Q: What does rev-vdW-DF2 give for Bi4As2S3 in No. 164?
A: The volume per atom is 26.6 Å³ per atom.

Q: What does the study of doping limits (r2SCAN+rVV10, against HSE06's band edges) give for ZrTl2S3 in No. 11?
A: The n-type pinning energy below the CBM is -0.09 eV and the p-type pinning energy relative to the VBM is -0.42 eV.